Computed values

ZnInGaO4 (R3m), Gd on the In site (Gd_In), ordered structure, neutral defects, concentration 1 × 10²⁰ cm⁻³, directionally averaged by r2SCAN + T-matrix and Boltzmann transport (remark: this method missed its lab check; the real, disordered material conducts heat much less well) -> κ_lat at 300 K with the defects modeled as pure mass disorder 23.2 W/(m·K), LTC at 300 K with the defect modelled solely by changes in interatomic force constants 23.2 W/(m·K)
4H-SiC, Zn interstitial defect (Zn_i), direction-averaged, 4H stacking, 1 × 10²⁰ uncharged defects per cm³ by HSE06 (partly with r2SCAN force constants) + T-matrix and Boltzmann transport (remark: the same calculation in r2SCAN missed its lab check; from a small supercell, whose images affect the defect strongly) -> κph at 300 K for a 20 nm phonon-boundary scattering length 24.6 W/(m·K), κph at 300 K for a 100 nm phonon-boundary scattering length 50.3 W/(m·K), κph at 300 K for a 1000 nm phonon-boundary scattering length 80.8 W/(m·K)